1. Au$_2$BiMg [P4/mmm, No. 123]: r2SCAN field gradient Vzz (Au) -13.6 ×10²¹ V/m², field gradient's asymmetry (Au) 0.00
2. FrHgAs [P63/mmc]: r²SCAN+rVV10 field gradient Vzz (Hg) 50.3 ×10²¹ V/m², field gradient's asymmetry (Hg) 0.00, quadrupole coupling size (Hg) 471 MHz, highest NQR line (Hg) 236 MHz